diffusion of zinc in bulk copper was studied in RPBE (remark: the same calculation in r2SCAN missed its lab check), where its Zn–V pair migration energy (Cu sites) equals 0.70 eV.